AlFeLa₂O₆ (P4/mmm, #123) by MACE-MPA-0 (machine-learned potential) -> lowest optical-branch frequency at the BZ center (negative for an imaginary mode) -160.9 cm⁻¹
TiCu6Al5 (Cmmm) by PET-MAD-S 1.6 (machine-learned potential) (remark: doubtful: it relaxed to a cell whose proportions differ from the given one's by over 8%; without LO-TO splitting) -> ω_max(Γ) 355 cm⁻¹
MgCd3Se3Te (Pmm2), +0.5% biaxial strain in the (001) plane by PBEsol -> atomic volume 23.3 A^3/atom
ferroelectric orthorhombic ZrO₂, [010], [100] shear strain component = +3% by mBEEF -> calculated bandgap 4.48 eV; vs measured: unstrained ZrO2 (phase not stated): band gap = 5.68 eV